DFT results

Formula; Symmetry; Case; Functional; Result
CdSnS2; R-3m; -; GGA-PBE; lowest optical phonon at the zone centre (negative if imaginary) 66.63 cm⁻¹
L12 Pt3In; Pm-3m; -0.8% biaxial strain in the (111) plane; SevenNet-l3i5 (machine-learned potential); "energy relative to the unstrained cell 1.773 meV/atom; mean in-plane stress, positive in tension -2.183 GPa"